Simulation summary

| Compound | Symmetry | System | Method | Remark | Electron effective mass [electron masses] |
|---|---|---|---|---|---|
| Fr2ScAgCl6 | Fm-3m | - | TPSS | doubtful | 1.09 |
| orthorhombic HBiSe2O6 | Cmc2_1 | - | HLE16 | doubtful | 1.18 |
| orthorhombic Ba5Se4Te | Immm | - | DFT (PBEsol) | doubtful | 0.40 |
| trigonal NaRhS2 | P-3m1 | - | HSE12s | - | 0.40 |
| monoclinic Ba2SnGeO6 | P2_1 | - | DFT (PBEsol) | - | 0.43 |
| tetragonal YNbO4 | I4_1/amd | - | r2SCAN meta-GGA | - | 1.03 |
| As2O3 | C2 | - | rVV10 | - | 1.15 |
| Cs2ZnSi | Cmcm | - | HSE12s | - | 0.47 |
| ScSCl | Pmmn | sheet, 2 layers | rev-vdW-DF2 | doubtful | 0.81 |
| trigonal MgI2 | P3m1 | 2D sheet, 2-layer slab | GAM | - | 0.41 |
| rhombohedral Sn2S3 | R-3 | - | r2SCAN+rVV10 | - | 0.70 |
| monoclinic AuAlGeSe4 | C2 | - | HSE06 hybrid DFT | - | 0.17 |
| orthorhombic CsRb2CdF5 | Immm | - | DFT (PBEsol) | - | 0.49 |
| tetragonal CaAgTeF | P4/nmm | - | DFT (PBEsol) | - | 0.21 |
| tetragonal Ti2Ni2GaBi | I-42d | - | DFT (PBEsol) | - | 0.76 |
| Cs2PdS2 | Immm | - | mTASK | doubtful | 1.03 |